Calculated properties

compound; case; method; remark; result
a bilayer of WSSe (S-W-Se from the bottom) on WSSe (Se-W-S from the bottom) in AbA BcB stacking; under a vertical pressure of 2 GPa, sites lettered from the bottom, anions in capitals; HSE06 on r2SCAN+rVV10 geometries; not checked against measurements; "valence band edge Ev at the zone centre relative to the vacuum above the top surface -4.817 eV; proportion of the valence-band-edge state localised in layer 1 from the bottom 47 %; proportion of the valence-band-edge state localised in layer 2 from the bottom 53 %; E_CBM at K w.r.t. the vacuum above the top surface -3.378 eV; layer-projected weight of the conduction band minimum (CBM) on layer 1 from the bottom 100 %; layer-projected weight of the conduction band minimum (CBM) on layer 2 from the bottom 0.00 %"
a parallel bilayer of GaSe-type InTe in AbbA BccB stacking; sites lettered from the bottom, anions in capitals; rev-vdW-DF2; not checked against measurements; "VBM energy with the top-side vacuum level set to zero -5.265 eV; CBM energy referenced to the top-surface vacuum level -4.360 eV"
a parallel bilayer of MgCl2 on SnS2 in AbC BcA stacking; sites lettered from the bottom, anions in capitals, strained to a common lattice; optB86b-vdW; not checked against measurements; "VBM energy with the top-side vacuum level set to zero -6.779 eV; CBM energy referenced to the top-surface vacuum level -5.294 eV"
bilayer of GaSe-type Ga2SSe (S-Ga-Ga-Se from the bottom) on SnS2 in AbC AccA stacking; anion positions in capital letters, lowest plane first, strained to remove the lattice mismatch; HSE06 on r2SCAN+rVV10 geometries; not checked against measurements; "valence band edge vs. the vacuum level above the top surface (at 0.21 of the way along Γ→K) -6.380 eV; proportion of the valence-band-edge state localised in layer 1 from the bottom 7 %; proportion of the valence-band-edge state localised in layer 2 from the bottom 93 %; vacuum-aligned CBM at M (top-side vacuum reference) -4.723 eV; layer-projected weight of the conduction band minimum (CBM) on layer 1 from the bottom 98 %; layer-projected weight of the conduction band minimum (CBM) on layer 2 from the bottom 2 %"
bilayer of GaSe-type GaInSe2 (Se-Ga-In-Se from the bottom) on ZrSe2 in AbC AbbA stacking; anion positions in capital letters, lowest plane first, strained to remove the lattice mismatch; rev-vdW-DF2 with spin-orbit coupling; not checked against measurements; "valence band edge Ev at the zone centre relative to the vacuum above the top surface -5.943 eV; proportion of the valence-band-edge state localised in layer 1 from the bottom 3 %; proportion of the valence-band-edge state localised in layer 2 from the bottom 97 %; vacuum-aligned CBM at M (top-side vacuum reference) -5.518 eV; layer-projected weight of the conduction band minimum (CBM) on layer 1 from the bottom 98 %; layer-projected weight of the conduction band minimum (CBM) on layer 2 from the bottom 2 %"
AbC BcA-stacked PtSSe/PtS₂ heterobilayer with PtSSe on top, ordered S-Pt-Se from the bottom; anion positions in capital letters, lowest plane first, strained to remove the lattice mismatch; LDA; not checked against measurements; "VBM energy with the top-side vacuum level set to zero -5.277 eV; CBM energy referenced to the top-surface vacuum level -4.421 eV"
180°-rotated stack of CdI₂-type monolayer ZnBr₂ on monolayer SnSe₂ with AbC BaC registry; anion positions in capital letters, lowest plane first, strained to remove the lattice mismatch; optB86b-vdW; not checked against measurements; "VBM energy with the top-side vacuum level set to zero -5.914 eV; CBM energy referenced to the top-surface vacuum level -5.266 eV"
a 6-layer stack of WSe2 in AbA BcB CaC BcB CaC AbA stacking; sites lettered from the bottom, anions in capitals; optB86b-vdW; not checked against measurements; "VBM energy with the top-side vacuum level set to zero -5.111 eV; CBM energy referenced to the top-surface vacuum level -4.053 eV"